Calculated properties

compound; space group; functional; remark; alloy formation enthalpy from the P3m1 parent compounds Pt₂SSeTe₂ and Pt₂SOTe₂ [meV atom⁻¹]
Pt4S2SeOTe4; Cm; HSE06 hybrid DFT; doubtful: it includes the strain energy of another functional's geometry; 10.81